Computed values

Within PBEsol, monoclinic ordered CoNiGe0.5Si1.5 (Pm, monoclinic) ((001) biaxial strain, ε = +2.4%) is found to have a density of states within about 0.2 eV of the Fermi level of 0.399 states/eV per atom.
tetragonal BaNi2As2 (I4/mmm) (+2.4% uniaxial strain along [110], other dimensions held) was studied in PBEsol, where its density of states within about 0.2 eV of the Fermi level equals 0.741 states/eV per atom, its energy relative to the unstrained cell equals 3.178 meV/atom and its uniaxial stress, positive in tension equals 2.287 GPa.